Computed values

In5GaAl4Sb10 [Pm] | r²SCAN+D3(BJ) (remark: doubtful: it includes the strain energy of another functional's geometry) | mixing energy relative to Ga3Al2Sb5 and In3Al2Sb5 in the Cm structure: 2.944 meV per atom